Calculated properties

Crystal & Space group & System & Functional & Remark & Result \\
\hline
Zn$_5$NiO$_6$ & C2/m, monoclinic & under +1.5% shear between [100] and [010] & rigid-ion Morse (force field) & without LO-TO splitting & ω$_{max}$(Γ) 724 1/cm \\
WInO$_4$ & Cmmm, orthorhombic & biaxial ε$_∥$ = +3%, (001) plane & MS-PBEl & - & DOS within ~0.2 eV of E$_F$ 0.198 states/eV per atom; strain energy E$_s$ 19.09 meV atom⁻¹; mean in-plane stress (negative in compression) 8.503 GPa \\
GdRbO$_2$ & R-3m, rhombohedral & - & r2SCAN & - & magnetization M 1.8 μB/atom \\
MgCd3S4 & P-43m & - & r2SCAN & - & E$_{form}$ -1.0 eV atom⁻¹ \\
ordered In$_{0.4}$Al$_{0.6}$N & R3m, rhombohedral & - & PBEsol & doubtful & static dielectric constant ε$_0$ 11 \\
BaCaBeSb$_2$ & Cmc2$_1$, orthorhombic & biaxially strained by +1.6% in the (100) plane, cell otherwise fixed & PET-OMat-S (machine-learned potential) & - & strain energy E$_s$ 3.715 meV atom⁻¹; mean in-plane stress (negative in compression) 1.200 GPa \\
ordered Mg$_{0.75}$Zn$_{0.25}$Te & R-3m, rhombohedral & - & PBEsol & - & E$_{form}$ -0.6 eV atom⁻¹ \\
AgCoPd$_2$As$_2$ & P-4m2, tetragonal & - & HSE06 & - & magnetization M 0.4 μB/atom \\
HfZrZnGa & I-4m2, tetragonal & - & HSE06 & - & E$_{form}$ -0.4 eV atom⁻¹ \\
Ba$_4$SiGeO$_8$ & Pmn2$_1$, orthorhombic & at 4 GPa & HSE06 & - & average volume per atom 16 Å³ per atom \\
Hg$_2$Zn$_2$S$_3$Se & P3m1, trigonal & - & PBEsol & - & E$_{form}$ -0.5 eV atom⁻¹ \\
PtZn$_2$Ga & P4/mmm, tetragonal & - & PBEsol & - & average volume per atom 15 Å³ per atom \\